Simulation summary

1. alpha-phase Al2O3 with a clean exposed (0001) plane, ordered monolayer of the phosphonic acid C12H24F3O3P (R-PO(OH)2 → RPO3H* + H*, R = 12,12,12-trifluorododecyl, H* on a surface anion), molecular coverage 2.56 nm⁻², 1 per periodic cell: r2SCAN+rVV10 on rev-vdW-DF2 geometries (remark: not checked against measurements; protons moved, so the layer isn't quite the equation's product; includes a rearrangement of the surface) grafting energy per molecule from the vapour onto the ungrafted surface (favourable when negative) -5.49 eV
2. amorphous Si3N4 film surface with NH2 and NH site densities of 4.3 and 4.3 nm⁻², respectively, reaction N-H* + RuCp2 → N-Ru(C5H5)* + CpH (RuCp2 = bis(cyclopentadienyl)ruthenium) at a full inhibitor layer of acetic acid (bound by AcOH + NH2* → C2H3O2* + NH3; 4.3 per nm²), 1.16 nm² supercell, gas pressure 10 Pa: transition-state theory on optB88-vdW//r2SCAN+rVV10 (remark: not checked against measurements; its edge-sharing tetrahedra may be unusually reactive; one patch of a glass that a learned potential made; the slab has a lower form; with estimated vibrations) Arrhenius activation energy for reaction from the adsorbed state (250 °C) 3.19 eV, log10 of the first-order rate constant for reaction of the adsorbed species, in s⁻¹, at 250 °C -19.0, log kb (base 10, backward reaction, s⁻¹) at 250 °C 4.3, Ea for desorption of the gaseous product (Arrhenius, 250 °C) 1.13 eV, base-10 logarithm of the product desorption rate constant in s⁻¹ at 250 °C 7.4, log10 of the reaction probability at 250 °C -27.4
3. the gas-phase oxidative addition Ir(acac)(CO)2 + CH3OH → IrH(CH3O)(acac)(CO)2, acac: acetylacetonate: PW6B95-D3(BJ)//ωB97X-D3(BJ) (remark: the same calculation in ωB97M-V missed its lab check on activation energies) activation enthalpy at 298 K relative to the separated reactants on the singlet surface 178.0 kJ/mol
4. gaseous AgCl(N2): PBE0-D3(BJ) r(Ag-Cl) between the central atom and the ligand 2.259 Å, r(Ag-N) between the central atom and the ligand 2.097 Å, IAO partial charge of the central Ag atom 0.59 e, QTAIM atomic charge q(Ag) at the central atom 0.56 e
5. C2H6/Cu(111): rev-vdW-DF2 (remark: this method missed its lab check on binding energies) harmonic free energy of adsorption at 10 Pa and 200 °C 0.71 eV, harmonic free energy of adsorption at 10 Pa and 300 °C 0.89 eV, harmonic free energy of adsorption at 10 Pa and 400 °C 1.07 eV
6. metallic rhodium (Fm-3m, #225): rev-vdW-DF2 atomization energy per atom 6.11 eV per atom; vs observed: cohesive energy = 556.9 kJ/mol (atomisation enthalpy at 298 K)
7. RuO3(OH)* → RuO4* + H* on the Al-terminated RuAl(100) surface: r2SCAN+rVV10//rev-vdW-DF2 (remark: the same calculation in rev-vdW-DF2 missed its lab check) activation barrier relative to the adsorbed reactant 1.65 eV
8. a-InGaZnO (In:Ga:Zn = 4:1:1), In atom (bonded to 6 O; 3.80 Å from the defect) at an O vacancy (charge 0; the missing O was bonded to 2 In and 2 Ga; nearest metals Ga at 1.5 Å, Ga at 1.7 Å, In at 2.3 Å, In at 2.4 Å and Ga at 3.4 Å): r2SCAN (remark: not checked against measurements; a learned potential made the glass; the structure isn't a minimum in HSE06; with the core hole its sign may differ) ΔEB(In 1s, initial state) with respect to the pristine-film In average -0.05 eV, initial-state In 1s core-level binding energy shift relative to the same atom in the defect-free structure 0.04 eV
9. SiC (F-43m), recoiling C atom, bonded to 4 Si, 184-atom cell at 0 K, kicked along [-0.08 -1 -0.75], 33° from pointing at a bonded neighbour, on a line that passes 0.5 Å from the C atom 3.0 Å ahead, one trajectory after a recoil of 29.7 eV: r2SCAN molecular dynamics instantaneous KE of the primary recoil (t = 24.18 fs) 3.81 eV, instantaneous KE of the primary recoil (t = 36.8 fs) 1.86 eV, instantaneous KE of the primary recoil (t = 54.89 fs) 0.38 eV, instantaneous KE of the primary recoil (t = 82.52 fs) 0.63 eV, instantaneous KE of the primary recoil (t = 121.45 fs) 0.08 eV, instantaneous KE of the primary recoil (t = 181.05 fs) 0.45 eV
10. bare (001) face of TiSi2 in the C54 structure (Strukturbericht notation), reaction HfCl4 → HfCl3* + Cl* at a full inhibitor layer of ethanol (bound by EtOH → C2H5O* + H*; 5.1 per nm²), less one molecule per cell,, cell footprint 1.57 nm²: r2SCAN+rVV10 (remark: not checked against measurements; from a constrained structure, not a true saddle; the inhibitors move aside, over an unknown barrier; the slab has a lower form) ETS − E(separated reactants) -1.08 eV, change in transition-state energy on inhibition, inhibited minus uninhibited, most favourable site on each surface 2.32 eV
11. α-AlF3(01-12) carrying one AlF3 adspecies, ligand transfer F* + Si(CH3)4 → CH3* + SiF(CH3)3, which hands CH3 to the added Al atom (originally bonded to 5 F), simulation cell with a 1.92 nm² cross-section parallel to the surface: r2SCAN+rVV10 (remark: the product has a lower form) d(C–Al) of the new bond in the product 1.91 Å
12. gas-phase dissociation HfCp(NH2)3⁻ → Hf(NH2)3 + Cp⁻: ωB97M-V//ωB97X-D3(BJ) (remark: not checked against measurements; the ion is at best metastable) ΔE of dissociation at 0 K 1.79 eV